First-principles data

Crystal  Space group  Case  Functional  Remark  Result
Cu2NiAg  F-43m  -  LDA  -  calculated band-gap energy 0.00 eV
LuAsSe2Te2  P-6m2  in the unit cell of ScAsSe2Te2  PBE+D3(BJ)  doubtful  DOS near EF (about ±0.2 eV) 0.719 states/eV per atom
rock-salt lead telluride  Fm-3m  ε_biax = +1% in the (001) plane  LDA  -  strain energy per atom 2.715 meV/atom; average in-plane stress (tensile positive) 1.325 GPa
CdCrNiO4  Cmcm  -  PBE+U  -  maximum atom-resolved spin moment 2.000 μ_B